Simulation summary

formula, space group, case, theory, remark, result, experimental value
Al2RuB6, R-3m, -, optB88-vdW, doubtful: it includes the strain energy of another functional's geometry, ΔEf 0.0 eV per atom, -
8H-SiC, -, "+3% (10-10) biaxial strain, out-of-plane dimension fixed", HSE06@PBE, -, calculated Eg (direct) 3.820 eV, "unstrained SiC (cubic, F-43m): smallest direct gap = 6.0 eV (300 K)"
Hf4CN3, I4/mmm, under 16 GPa, DFT-LDA, -, electronic density of states near the Fermi level (within about 0.2 eV) 0.248 states/eV per atom, -
AlPt, P4/mmm, -, DFT (PBEsol), -, volume per atom 14 Å^3/atom, -
InGaPSb, R3m, -1% biaxial strain in the (0001) plane, B3LYP, -, calculated band gap 0.0 eV, -
SnZnCu2O4, P-3m1, -, SevenNet-l3i5 (machine-learned potential), -, isotropic shear modulus μ (Hill approximation) 22.66 GPa; Young's modulus (Voigt–Reuss–Hill average) 63.60 GPa; second-order elastic constant C11 126.9 GPa; second-order elastic constant C12 77.71 GPa; second-order elastic constant C13 92.69 GPa; second-order elastic constant C33 276.8 GPa, -
hexagonal La2O3, -, -, WC, doubtful, me* 1.35 m_0, -
Ga2Zn2Ca, P4/nmm, -, DFT (PBEsol), -, calculated band gap 0.0 eV, -